Within optB88-vdW, AuSb (I4/mmm) is found to have a density of states within about 0.2 eV of the Fermi energy of 0.541 states/eV per atom and an average electron speed at the Fermi level of 10.05 10⁵ m/s.
PdAu3 (P63/mmc, hexagonal) (cell parameters taken from Au3Cu) was studied in AM05, where its density of states within about 0.2 eV of the Fermi energy equals 0.305 states/eV per atom.
ZnCu2Sc2 (Immm, orthorhombic) was studied in WC, where its density of states within about 0.2 eV of the Fermi energy equals 0.839 states/eV per atom.
Within LDA, W2Ti2C3 (C2/m, monoclinic) is found to have a density of states within about 0.2 eV of the Fermi energy of 0.352 states/eV per atom.
Within HSEsol, TaHfVC3 (Imm2, orthorhombic) is found to have a density of states within about 0.2 eV of the Fermi energy of 0.287 states/eV per atom.
Within HSE06, Al5TiRh4 (P4/mmm, tetragonal) is found to have a density of states within about 0.2 eV of the Fermi energy of 0.241 states/eV per atom.
Within r2SCAN+SOC, AgTiZr (P4/nmm, tetragonal) is found to have a density of states within about 0.2 eV of the Fermi energy of 0.616 states/eV per atom.
BaCuAs2 (Cmcm) (-0.5% biaxial strain in the (001) plane) was studied in PBEsol, where its density of states within about 0.2 eV of the Fermi energy equals 0.330 states/eV per atom, its strain energy equals 0.459 meV/atom and its average in-plane normal stress (+ tensile, − compressive) equals -0.629 GPa.
Within LDA, Ni7Mn (Fm-3m, cubic) (under biaxial strain of -2.25% in the (001) plane, other dimensions fixed) is found to have a density of states within about 0.2 eV of the Fermi energy of 1.478 states/eV per atom, a near-E_F spin polarization of -38.57 % and a maximum local spin moment of 2.869 Bohr magnetons.
Cu2In3 (P-3m1) (on the lattice of Ni2In3) was studied in SCAN, where its density of states within about 0.2 eV of the Fermi energy equals 0.319 states/eV per atom.
Within r²SCAN, Pd2WTi3 (Cmmm, orthorhombic) (at 1.5 GPa) is found to have a density of states within about 0.2 eV of the Fermi energy of 0.900 states/eV per atom.
Within rMS-RPBEl, Al2PtHf6 (P-62m, hexagonal) (-1% isotropic strain within the (11-20) plane) is found to have a density of states within about 0.2 eV of the Fermi energy of 0.823 states/eV per atom, a strain energy of 2.834 meV/atom and an average in-plane normal stress (+ tensile, − compressive) of -2.254 GPa.
Within N12, Al4N2PSb (Cm) is found to have a density of states within about 0.2 eV of the Fermi energy of 0.276 states/eV per atom.
Within r2SCAN+rVV10, hcp Fe (P63/mmc, hexagonal) is found to have a density of states within about 0.2 eV of the Fermi energy of 1.158 states/eV per atom and an average electron speed at the Fermi level of 3.833 10⁵ m/s.
Nb3Ti (Fm-3m, cubic) was studied in HSE06, where its density of states within about 0.2 eV of the Fermi energy equals 1.424 states/eV per atom and its average electron speed at the Fermi level equals 5.020 10⁵ m/s.
In3ZnAg4La2 (Amm2, orthorhombic) was studied in r²SCAN (remark: doubtful), where its density of states within about 0.2 eV of the Fermi energy equals 0.591 states/eV per atom.